| Crystal | Symmetry | Theory | Volume [Å³ per atom] |
|---|---|---|---|
| Sn4Ge10SiC | #6 | DFT-PBEsol | 24 |